DFT results

We ran PBEsol on Sr2IrCuC (P4/mmm) and found that its formation energy is -0.03 eV per atom. When Zr6AlSn (P4/mmm) is calculated with PBEsol, the formation energy is -0.37 eV per atom. We ran LDA on Ca2GaAl (Cmcm) and found that its formation energy is -0.42 eV per atom. We ran rev-vdW-DF2 on RbCdPBr3Cl3 (P1) (remark: doubtful: it includes the strain energy of another functional's geometry) and found that its formation energy is -1.08 eV per atom. We ran HSE06 on Ba2Al3Sn (Pmm2) (remark: doubtful: it includes the strain energy of another functional's geometry) and found that its formation energy is -0.41 eV per atom. When Ti4PtCu (P4/mmm) is calculated with LDA (remark: doubtful: it includes the strain energy of another functional's geometry), the formation energy is -0.38 eV per atom. We ran PBEsol on NaNSe3 (R-3c) and found that its formation energy is 0.21 eV per atom. When Ca2Au3Si (Pmm2) is calculated with rMS-RPBEl, the formation energy is -0.67 eV per atom. We ran LDA on WPtRh (P4/nmm) (remark: doubtful: it includes the strain energy of another functional's geometry) and found that its formation energy is -0.09 eV per atom. We ran MS-PBEl on PtPdAgSi (P4mm) and found that its formation energy is -0.41 eV per atom. When beryllium telluride (Fm-3m) is calculated with OFR2, the formation energy is 0.06 eV per atom. When NiZnAs (P4/nmm) is calculated with PBEsol, the formation energy is -0.25 eV per atom. When ZrRuAg2 (I4/mmm) is calculated with LDA, the formation energy is -0.17 eV per atom. When Sc2AlGa (Fm-3m) is calculated with PBEsol, the formation energy is -0.54 eV per atom. When YZrC2 (P4/mmm) is calculated with r2SCAN, the formation energy is -0.55 eV per atom. We ran optB88-vdW on Pb3SnSe4 (R-3m) (remark: doubtful: it includes the strain energy of another functional's geometry) and found that its formation energy is -0.56 eV per atom. When CsTlTeSe4 (Cm) is calculated with r²SCAN+SOC (remark: doubtful: it includes the strain energy of another functional's geometry), the formation energy is -0.47 eV per atom. We ran r2SCAN on Rb2Ag2ThS4 (C2/m) and found that its formation energy is -1.40 eV per atom. We ran SevenNet-0 (machine-learned potential) on TmZn2 (Imma) and found that its formation energy is -0.39 eV per atom. When magnesium orthostannate (Imma) is calculated with optPBE-vdW (remark: doubtful: it includes the strain energy of another functional's geometry), the formation energy is -2.44 eV per atom. When ScTl2InCl6 (R3) is calculated with HSE06, the formation energy is -1.56 eV per atom. We ran PBEsol on Pb2Si (I-4m2) and found that its formation energy is 0.44 eV per atom. When La4Zn4AsP3 (Imm2) is calculated with PET-OMat-S (machine-learned potential), the formation energy is -0.88 eV per atom. When Na2ZnHfSeS3 (Cm) is calculated with r2SCAN, the formation energy is -1.32 eV per atom. We ran r2SCAN on KLaSrF6 (P3) (remark: doubtful) and found that its formation energy is -4.10 eV per atom. We ran r²SCAN+SOC on Ga7NSb6 (I-4m2) (remark: doubtful: it includes the strain energy of another functional's geometry) and found that its formation energy is -0.06 eV per atom. When Mg2HfTiAg8 (Immm) is calculated with r2SCAN, the formation energy is -0.06 eV per atom. When Hf3MnO (Pm-3m) is calculated with r2SCAN, the formation energy is -1.04 eV per atom. When Rh2GeSb (Pmc2_1) is calculated with TPSS (remark: doubtful: it includes the strain energy of another functional's geometry), the formation energy is -0.53 eV per atom. We ran PET-OMAD-S (machine-learned potential) on SrPd2SiP (I4mm) and found that its formation energy is -0.88 eV per atom. When TaRh3 (P63/mmc) is calculated with LDA, the formation energy is -0.61 eV per atom. When NaCuGa2O4 (P-6m2) is calculated with PBEsol, the formation energy is -1.48 eV per atom.